{"formula": "As2O3", "sg": "Fdd2", "measured": "As2O3 (phase not stated): formation enthalpy -154.67 kcal/mol", "xc": "r2SCAN+D3(BJ)", "E_form [eV/atom]": -1.29}
{"formula": "PtPd₃Te₄", "sg": "P-3m1", "xc": "GGA-PBEsol", "N(E) within ~0.2 eV of E_F [states/eV per atom]": 0.499}
{"formula": "ZrHfC₂", "sg": "R-3m", "case": "neutral Hf vacancy (VHf), calculated in a cell of 28 atoms", "xc": "revPBE", "N(E) within ~0.4 eV of E_F [states/eV per atom]": 0.303}
{"formula": "Sc2Sb2Se4TeS", "case": "sheet", "xc": "GGA-PBEsol", "remark": "doubtful", "CBM depth below vacuum [eV]": 3.93}
{"formula": "NaSn2", "sg": "Fmmm", "case": "(100) surface, 11.6 Å film", "xc": "GGA-PBE", "remark": "doubtful: it includes the strain energy of another functional's geometry", "surface energy per unit area [J/m2]": 0.22}
{"formula": "L10 NiFe", "sg": "P4/mmm", "case": "(101) surface, 12.4 Å film", "xc": "GGA-PBE", "workfunction [eV]": 4.86}
{"formula": "SnGeSb4Se4Te4", "sg": "Cm", "xc": "LDA", "remark": "doubtful: it includes the strain energy of another functional's geometry", "E_form [eV/atom]": -0.13}
{"formula": "VNiSi", "sg": "F-43m", "case": "Ti substituting for V, 1 in 8", "xc": "GGA-PBE", "remark": "doubtful", "N(E) within ~0.4 eV of E_F [states/eV per atom]": 0.895, "spin polarisation of the electronic states near the Fermi level [%]": 66.37}